First-principles data

Ga1 Na1 P1 (space group No. 12) was studied in derived from HSE06, and from the study of doping limits (r²SCAN, against HSE06's band edges), where its Fermi energy range ΔE_F between the two doping limits equals 1.54 eV.
Within DFT-HSE06, Nd1 Se2 Tl1 (space group No. 166) (remark: 4f moments left out) is found to have a magnetic moment per atom of 0.00 μB per atom.